Simulation summary

Task: estimate the r²SCAN+rVV10 result for the ligand transfer F* + In(CH3)3 → CH3* + InF(CH3)2, which hands CH3 to a top Mg atom (originally bonded to 5 F) on MgF2 (110) surface (1.58 nm² cell) (remark: this method missed its lab check on barriers; no saddle was found; the ligand ends on another atom).
Answer: activation barrier relative to the adsorbed state 2.96 eV

Q: What does r2SCAN give for an O atom (bonded to 1 Ga and 2 Zn; 3.67 Å from the defect) at interstitial H (charge +1; as a hydroxyl; nearest metals Zn at 2.4 Å, Ga at 2.5 Å, In at 2.7 Å, In at 2.7 Å and In at 3.0 Å) in amorphous oxide with a metal composition of In:Ga:Zn = 5:1:6 (remark: not checked against measurements; a learned potential made the glass; includes a lasting rearrangement of the glass; without the cell's charged background, about 0.2 eV higher per unit of positive charge; with the core hole its sign may differ)?
A: The initial-state ΔBE(O 1s) vs. the O mean in the defect-free film is -0.06 eV and the O 1s BE shift (initial state only, same atom, defective minus pristine) is 0.09 eV.

Task: estimate the rev-vdW-DF2//r²SCAN+rVV10 result for the etch step *Zn + *OH + HF(g) + NH3(g) → *Zn-F + H2O(g) + NH3(g) (HF turning OH into H2O, with NH3 as the proton's relay, with its F going to Zn) on OH-covered amorphous InGaZnO4 (6.9 nm⁻²) (1.16 nm² cell) (remark: not checked against measurements; a higher saddle may lie on the way; one patch of a glass that a learned potential made; the product is barely a minimum; the saddle covers only a later part of the step; the saddle covers only part of the step; the surface is metastable, as it has a lower form).
Answer: backward barrier from the adsorbed product state 0.00 eV

Task: estimate the rev-vdW-DF2//r²SCAN+rVV10 result for the removal of one surface atom as CuF(g) on F-adsorbed Cu(100) (θ = 15.8 F/nm², initially adsorbate-free surface) (1.01 nm² cell) (remark: not checked against measurements; a rebuilt layer, which a real surface needn't reach; an upper bound).
Answer: lowest removal energy found among the sites, with any ligands supplied by the surface 2.63 eV

Task: estimate the r2SCAN result for a Ga atom (bonded to 4 O; 3.68 Å from the defect) at interstitial H (charge +1; as a hydroxyl; nearest metals Ga at 2.4 Å, Ga at 2.6 Å, Zn at 2.6 Å, Ga at 2.6 Å and Zn at 3.2 Å) in Ga-Zn-O in the amorphous phase (Ga:Zn at. ratio 2:1) (remark: such values missed their lab check; a learned potential made the glass).
Answer: quadrupole interaction constant C_Q of the ⁷¹Ga nucleus 12.3 MHz and η_Q 0.66

Q: What does harmonic transition-state theory on optB88-vdW//rev-vdW-DF2 give for dissociation of adsorbed CH2OH into HCHO* and H* on Al-terminated NiAl(100) (remark: the same calculation in rev-vdW-DF2 missed its lab check on barriers)?
A: The log10 of the forward rate constant in s⁻¹ at 200 °C is 9.8, the log10 of the forward rate constant in s⁻¹ at 300 °C is 10.3, the log10 of the forward rate constant in s⁻¹ at 400 °C is 10.7 and the log10 of the reverse reaction rate per site in s⁻¹ at unit coverages and 300 °C is 0.3.

Q: What does PBEsol ΔSCF on r²SCAN+rVV10 geometries give for a surface Si atom (bonded to 3 Co and 2 Si, and to In of the adsorbate; level with the adsorbate-free surface's top heavy atom; one of 2 alike) beside reacted InMe3 (split into CH3In (on Co and Si), CH3 (on Co and Si) and CH3 (on Si)) on (111)-oriented CoSi2 with a bare surface ending in the atomic planes Si, Co, Si (coverage 0.91 per nm²) (remark: its lab check passed, but had no case like this; other products may be lower)?
A: The Si 2p3/2 core-level binding energy relative to E_F (calibrated against one experimental peak) is 99.06 eV and the binding energy offset of the silicon 2p3/2 photoemission peak from the substrate's own peak is -0.52 eV.

Q: What does LAK on r²SCAN geometries give for an O atom (bonded to 4 In; 3.55 Å from the defect) (the lower in coupling of 2 such) at interstitial H (charge +1; as a hydroxyl; nearest metals In at 2.4 Å, In at 2.4 Å, In at 2.8 Å, In at 2.9 Å and In at 2.9 Å) in amorphous In-Ga oxide (In:Ga = 3:1) (remark: such values missed their lab check; a learned potential made the glass)?
A: The C_Q (e²qQ/h) of ¹⁷O is -1.65 MHz.

Q: What does transition-state theory on rev-vdW-DF2//r²SCAN+rVV10 give for the reaction AlCl3(g) → AlCl2* + Cl* (dissociative adsorption; AlCl2 goes to the Al adatom and Cl to the Al rest atom) at an adatom and the nearest rest atom (bare Al and bare Al) on clean AlN(0001)-2×2 with Al adatoms (1.00 nm² cell) (remark: r2SCAN+rVV10 missed its lab check on barriers; a barrierless path may exist; a lower path may exist; one fragment hasn't reached its own site; the saddle may be that of another motion)?
A: The log10 of the rate coefficient in s⁻¹ for crossing the barrier out of the adsorbed state at 1100 °C is 11.0, the log10 of the rate coefficient in s⁻¹ for crossing the barrier out of the adsorbed state at 1350 °C is 11.4 and the log10 of the rate coefficient in s⁻¹ for crossing the barrier out of the adsorbed state at 1600 °C is 11.6.

Q: What does DD-PBE0 on HSE06 geometries give for a Bi–S defect pair (Bi_Si–S_Si) in Si (charge 0, spin 1/2, about Cs symmetry, nucleus: Si with 1 S at 2.33 Å and 3 Si at 2.33 to 2.35 Å, with the most spin, mean of 2 alike) (remark: probably depends on the cell's size)?
A: The spin-up minus spin-down electron count in the atom's Voronoi cell is 0.096 electrons.

Task: estimate the RPBE result for Ru (P63/mmc, no. 194) (in biaxial tension in (11-20), equal strains in the plane, free along its normal) (remark: not checked against measurements; in r2SCAN an instability sets in before the peak).
Answer: ideal biaxial tensile strength σ_id (first peak in true stress) 41.9 GPa and biaxial ε_eng at σ_peak 14 %

Q: What does r²SCAN on HSE06 geometries give for a La–vacancy defect pair (La_Zr–Va_O) in O4 Si1 Zr1 (I41/amd, no. 141) (charge +2, spin 1/2, about C1 symmetry, nucleus: Zr with 8 O at 2.05 to 2.31 Å, 2.12 Å from the atom with the most spin) (remark: the defect's images may have set the spin's place; the isotropic part lacks core polarization; in a test radical the isotropic part was over 25% off the all-electron value)?
A: The axial hyperfine parameter b of ⁹¹Zr (defined by A∥ = a + 2b) is 0.44 MHz.

Q: What does PBE0-D3(BJ)//ωB97X-D3(BJ) give for the gas-phase ligand exchange Sc(Me-amd)Cp2 + AlCl3 → ScCp2Cl + Al(Me-amd)Cl2 (Me-amd: N,N'-dimethylacetamidinate) (remark: not checked against measurements)?
A: The molar reaction enthalpy Δ_rH at T = 298 K is -91.3 kJ mol⁻¹.

Q: What does r²SCAN on HSE06 geometries give for In on Ga's site next to Mg on Ga's site in beta-Ga2O3 (C2/m) (charge +1, spin 1, on the Ga site with 6 O at a mean 2.00 Å and the Ga site with 6 O at a mean 2.00 Å, about C1 symmetry, nucleus: Ga with 6 O at 1.93 to 2.10 Å, 4.93 Å from the atom with the most spin)?
A: The e²qQ/h for ⁶⁹Ga is 17.3 MHz and the spin-up minus spin-down electron count in the atom's Voronoi cell is -0.006 electrons.

Q: What does r²SCAN+rVV10 give for antipolar Pbca-HfO2 with 6.25% of the host cations replaced by yttrium and 6.25% by tantalum (clamped to the polar phase's (001) plane at 0% biaxial strain, in its own lowest orientation, one quasi-random Hf28Y2Ta2O64 cell)?
A: The cell volume per cation is 32.99 Å3 and the average in-plane stress (positive = tensile, negative = compressive) is -0.6 GPa.

Q: What does BEEF-vdW on rev-vdW-DF2 geometries give for an ordered monolayer of the carboxylic acid C12H24O3 (R-COOH → RCOO* + H*, R = 11-hydroxyundecyl, H* on a surface anion) on clean wurtzite ZnO(10-10) slab (3.98 molecules per nm², 2 per cell) (remark: this kind of calculation missed its lab check; such changes were mostly too negative)?
A: The ΔΦ (vacuum level shift, no band bending) is -1.12 eV.